Calculated properties

Q: What does r²SCAN give for the neutral Nb vacancy in Nb2Cr3Si [P6_3/mmc, #194] (36-atom supercell, referenced to the pure elements)?
A: The ΔEf is 4.9 eV.

Task: estimate the r²SCAN+rVV10 result for HfTiNi2 [P21/m].
Answer: DOS within ~0.2 eV of EF 0.601 states/eV per atom

Task: estimate the HSE result for the neutral Mg vacancy in MgZn2S3 [I-4m2, #119] (30-atom host supercell).
Answer: theoretical max. energy gap near EF 2.878 eV, theoretical highest occupied to lowest unoccupied eigenvalue gap 0.177 eV, total spin magnetic moment of the cell 2 μ_B and maximum site-projected spin moment 0.303 μ_B

Task: estimate the HSE result for MnHg7S8 [Fmm2] (close pair) (remark: doubtful: it includes the strain energy of another functional's geometry).
Answer: pair interaction energy (negative = attractive) -0.008 eV

Task: estimate the r²SCAN+D3(BJ)-ATM result for the (001) surface of Sc2InN3 [Cmcm] (4.5 Å film).
Answer: ionisation energy 4.2 eV

Q: What does HSE give for Sc substituting for Sr (9-fold site) in Ruddlesden–Popper Sr3V2O7 [I4/mmm] (1 in 12)?
A: The total spin magnetic moment of the cell is 9 μ_B and the maximum site-projected spin moment is 1.535 μ_B.

Q: What does r²SCAN+D3(BJ) give for a Si-on-In substitution (14-fold site) in Ca4MgIn3 [R-3m, #166] (1-in-12 replacement)?
A: The DOS within ~0.4 eV of EF is 0.427 states/eV per atom.

Task: estimate the r²SCAN result for a S-on-Se substitution in MgCd3SeTe3 [Amm2, #38] (1-in-4 replacement).
Answer: substitution energy E_sub 0.0 eV